Compound; Symmetry; Theory; Remark; E_f [eV per atom]
titanium platinum silicide TiPtSi; P-62m; BLYP; -; -0.81
intermetallic VCu3; Fm-3m; r2SCAN+rVV10; -; 0.16
intermetallic Ti5Ga2; C2/m; PET-OMat-S (machine-learned potential); -; -0.32
lead zinc tin telluride Pb2ZnSnTe4; P4/mmm; PET-MAD-S 1.6 (machine-learned potential); -; -0.33
Mg2Zn3S2Se3; Imm2; PET-OMat-S (machine-learned potential); -; -0.96
BiSbSe3; P21/m; r2SCAN meta-GGA; -; -0.32
niobium palladium germanide NbPd3Ge2; P63/mmc; MACE-MPA-0 (machine-learned potential); -; -0.41
Sb4Te3; R-3m; DFT-LDA; doubtful: it includes the strain energy of another functional's geometry; -0.08
intermetallic CoPdTi2; Pm; DFT (PBEsol); -; -0.42
Sc5Ag4Tl; P4/mmm; DFT (PBEsol); -; -0.32
Co3GaGe2; P6/mmm; HSE06 hybrid DFT; doubtful: it includes the strain energy of another functional's geometry; -0.07
B4N3Sb; Amm2; WC; doubtful: it includes the strain energy of another functional's geometry; -0.30
intermetallic Ta2WMo6; C2/m; GAM; doubtful: it includes the strain energy of another functional's geometry; -0.09
CaAu4Hg2; I4/mmm; DFT (PBEsol); -; -0.30
Cd3Mg2Cu2As4; P-3m1; SCAN; doubtful: it includes the strain energy of another functional's geometry; -0.15
manganese cobalt niobium silicide MnCoNbSi2; I-4m2; DFT-LDA; "not the ground state; doubtful"; -0.45
C14H14I2N2OZn; P-1; DFT-LDA; doubtful: it includes the strain energy of another functional's geometry; -0.17
TaP; Cmcm; HSE06 hybrid DFT; doubtful: it includes the strain energy of another functional's geometry; -0.71
zinc mercury selenide Zn3HgSe4; Pmm2; DFT (PBEsol); -; -0.54
Ti3Co4Ag; R-3m; DFT (PBEsol); -; -0.28
SrAu2SiS4; I222; AM05; doubtful: it includes the strain energy of another functional's geometry; -0.76
Ga5AlP3As3; P3m1; r2SCAN meta-GGA; -; -0.52
SbAlB2P4; P3m1; r2SCAN meta-GGA; -; -0.05
tantalum ruthenium germanide Ta5RuGe2; P-4m2; DFT (PBEsol); -; -0.29